Al8Mo11ReN24 [Amm2], rich: N by PBEsol => surface energy γ of the lowest-energy face in its most stable termination at the nitrogen-rich limit 1.65 J m-2, electron work function for the energetically most favorable surface orientation and termination in the nitrogen-rich limit 4.74 eV
CuW2N3 [P6_3/mmc], rich: N by r2SCAN => surface energy γ of the lowest-energy face in its most stable termination at the nitrogen-rich limit 2.01 J m-2, electron work function for the energetically most favorable surface orientation and termination in the nitrogen-rich limit 5.41 eV